Formula & Space group & Theory & Result \\
\hline
KTlMn2Cl6 & C2/c & r2SCAN+U+rVV10 & unsigned on-site spin magnetic moment (Mn, w/ SOC) 4.31 Bohr magnetons \\
orthorhombic YAuSi & Immm & DFT-r2SCAN & optical reflectivity R at 450 nm 40 %; optical reflectivity R at 550 nm 50 %; optical reflectivity R at 633 nm 59 %; optical reflectivity R at 650 nm 58 % \\
orthorhombic Ag(O$_2$)F & C222$_1$ & DFT-r2SCAN & mean Bader charge on silver atoms 0.96 e; mean Bader charge on oxygen atoms -0.11 e; mean Bader charge on fluorine atoms -0.74 e \\
Cs2PuI5Cl & I4mm & r2SCAN+rVV10 & m(Pu) 4.12 Bohr magnetons; m(Cl) -0.04 Bohr magnetons \\
trigonal LiSbTeO$_6$ & P$\bar{3}$1c & r2SCAN shifted to the HSE06 gap & E$_{onset}$ (direct absorption, α = 1/μm) 4.71 eV; calculated absorption threshold measured from the band-gap energy 0.38 eV; E$_{onset}$ (direct absorption, α = 10/μm) 5.63 eV; direct contribution to the absorption coefficient at 589 nm 0.00 per μm; photovoltaic efficiency limit of a 0.5 μm film from direct optical transitions 0.0 % \\
CdIn2GeN4 & I-42m & DFT-r2SCAN & m$_h$ (∥ ab) 1.1 m_e; c-axis hole effective mass 0.70 m_e \\
cubic polonium(IV) oxide & Fm$\bar{3}$m & r2SCAN + spin-orbit coupling & valence-band spin splitting Δ$_v$ 0.00 meV; k-linear spin-splitting coefficient of the valence band 0.00 eV Å; conduction-band spin splitting 0.00 meV; conduction band spin splitting parameter α$_c$ 0.00 eV Å \\
monoclinic SbTeSe & C2/m & r2SCAN+rVV10 & CIELAB lightness L* 78; colour parameter a* -2; b* (CIELAB color) -4; chroma C* 5 \\
Ni9Al2As & P4/mmm & DFT-r2SCAN & nearest-neighbour bond length d(Ni–Al) 2.48 Å; nearest-neighbour bond length d(Ni–As) 2.49 Å; Ni–Ni nearest-neighbor distance 2.49 Å \\
Ho2ZnS4 & Pnma & DFT-r2SCAN & mean Bader charge on holmium atoms 2.01 e; mean Bader charge on zinc atoms 0.95 e; mean Bader charge on sulfur atoms -1.24 e \\
tetragonal YSc$_3$Ir$_4$ & P4/mmm & DFT-r2SCAN & CIELAB lightness L* 78; colour parameter a* 4; b* (CIELAB color) 26; chroma C* 26 \\
Na2PdBr5 & Cmcm & r2SCAN+rVV10 & unscreened plasma energy of the conduction electrons 2.22 eV; smallest principal Drude plasma energy ħω_p 0.13 eV; ħω of the lowest plasmon 2.28 eV; interband absorption edge 1.01 eV; optical transparency window width ΔE above the plasmon 0.14 eV; fraction of incident sunlight absorbed by an opaque specimen 67 % \\